Computed values

KNaTe (Pnma), Na vacancy by r2SCAN+rVV10 with HSE06 band edges (remark: further charges may be stable) => transition level above valence band (0/-1) 0.73 eV, transition level below conduction band (0/-1) 2.16 eV
Y3ONS2 (C2/m), P on S's site, site 4i at 0.36 0 0.53 by HSE06 => transition level above valence band (+3/+2) 0.61 eV, transition level below conduction band (+3/+2) 2.63 eV, transition level above valence band (0/-1) 1.16 eV, transition level below conduction band (0/-1) 2.07 eV
Na2HfSi2O7 (P-1, no. 2), hafnium-on-silicon antisite defect, Wyckoff position 2i (0.19, 0.56, 0.66) by DD-RSH-CAM => transition level above valence band (+2/+1) 1.89 eV, transition level below conduction band (+2/+1) 6.90 eV, transition level above valence band (+1/0) 2.32 eV, transition level below conduction band (+1/0) 6.47 eV, transition level above valence band (0/-1) 8.17 eV, transition level below conduction band (0/-1) 0.62 eV
Cd3O2S (Cc), Gd on Cd's site, site 4a at 0.06 0.23 0.51 by HSE06 (remark: further charges may be stable; 4f levels left out) => transition level above valence band (+1/0) 1.13 eV, transition level below conduction band (+1/0) 0.01 eV
Ba2AgSi3 (Fddd), P on Si's site, site 16f at 0.12 0.47 0.12 by HSE06 => transition level above valence band (+1/0) 0.16 eV, transition level below conduction band (+1/0) 0.01 eV
MgSO4·H2O (C2/c, no. 15), lithium at the magnesium position by r2SCAN with HSE06 band edges (remark: further charges may be stable) => transition level above valence band (0/-1) 2.02 eV, transition level below conduction band (0/-1) 5.65 eV
hexagonal BaAl2O4 (P6_3, no. 173), hydrogen interstitial defect by r2SCAN with HSE06 band edges => transition level above valence band (+1/-1) 3.73 eV, transition level below conduction band (+1/-1) 2.07 eV
β-Ga2O3, calcium–chlorine defect pair (Ca(Ga)–Cl(O)) by PBE0 => transition level above valence band (+2/+1) 0.71 eV, transition level above valence band (+1/0) 0.87 eV